Computed values

Compound; Space group; System; Method; Remark; Result
ScCuSe2; P3m1; (11-20) facet, 15.5 Å thick; HSE; -; calculated VBM–CBM gap 1.82 eV
Rb2HgO2; I4/mmm; (110) facet, 11.6 Å thick; HSE; -; electron affinity χ 1.17 eV
ordered PtS0.5Se1.5; Cm; 2D sheet, 1-layer; DFT-LDA; -; calculated smallest direct gap 1.368 eV
Y6ScInN8; P2/m; neutral vacancy on the yttrium sublattice (site 3 of 4), 32-site supercell, all Δμ = 0 relative to the elemental phases; r²SCAN+SOC; doubtful: it includes the strain energy of another functional's geometry; ΔE_f 9.63 eV
Sc2Ag3Ga2; Cmmm; -; GGA-PBEsol; -; "DOS within ~0.2 eV of E_F 0.561 states/eV per atom; polycrystalline shear modulus in the Voigt-Reuss-Hill approximation 40.05 GPa; VRH Young's modulus 105.2 GPa; Poisson's ratio (Hill) 0.314; polycrystalline P-wave velocity 4.446 km s⁻¹; polycrystalline shear wave velocity 2.317 km s⁻¹"
ZnAl3; C2/m; (010) facet, 5.6 Å thick; HSE; -; calculated VBM–CBM gap 0.00 eV
ScAuAg; P4/mmm; (110) surface, 7.4 Å film; HSE; -; WF 4.09 eV
Ba3WO6 (tribarium tungstate); C2/m; (010) facet, 6.1 Å thick; GGA-PBEsol; -; surface energy γ 0.57 J/m^2
Mg2TaPd9; P4/mmm; neutral Pd vacancy (site 1 of 4), 24-atom cell; GGA-PBEsol; -; DOS within ~0.4 eV of E_F 0.718 states/eV per atom
Ce2AuP2O; C2/m; -; r²SCAN; -; "DOS within ~0.4 eV of E_F 0.639 states/eV per atom; spin polarization ratio near the Fermi energy 76.04 %; maximum spin magnetic moment on a single atom 0.886 Bohr magnetons"
BaTaSe3; P63/mmc; Sc substituting for Ba, 1 in 6; DFT-LDA; doubtful: it includes the strain energy of another functional's geometry; substitution energy 2.54 eV
MgYSn2; I4/mmm; neutral Mg-on-Sn antisite, 36-atom cell, from the pure elements; r²SCAN; doubtful; ΔE_f 0.40 eV